Computed values

gaseous La(vinyl)3⁻, doublet, anion of: trivinyllanthanum / ωB97X-D3(BJ) / Hirshfeld partial charge on lanthanum: 0.24 e / least positive Hirshfeld charge on one vinyl ligand: -0.42 e / most positive Hirshfeld charge on one vinyl ligand: -0.40 e / Hirshfeld spin population on the La atom: 0.82 / lowest Hirshfeld spin population on one vinyl ligand: 0.03 / highest Hirshfeld spin population on one vinyl ligand: 0.08